Q: What does r²SCAN give for fcc Pb?
A: The K0 is 44 GPa.
Measurements on it find a bulk modulus of 43 GPa (300 K).

Q: What does AFQMC on cohesion (against r2SCAN) give for SrCa2(PO4)2 [R-3m]?
A: The change in cohesive energy on going from DFT to auxiliary-field QMC is -0.07 eV atom⁻¹.